At the PBEsol level, an atomically thin sheet of ScSbSTe2 shows an average nearest-neighbour interatomic distance of 2.769 Å, a height difference Δz between the highest and lowest atoms of 6.769 Å, a length of lattice vector a of 3.969 Å, a b-axis length of 7.038 Å and a mean Sc-site bond distance (CN = 6) of 2.799 Å. According to r²SCAN, Hf2SrBaO6 [P4/mmm] has an effective mass of electrons of 0.48 m_0. At the SCAN level, Pd3Co [P6_3/mmc] shows a magnetic moment per atom of 0.8 μ_B/atom. In the lab, Pd3Co (phase not stated) shows a saturation moment per atom of 0.85 μB (extrapolated to 0 K and infinite field, magnetic induction). At the PBE level, Ti2MoHf2N5 [Imm2] shows a volume per atom of 11 Å³ per atom.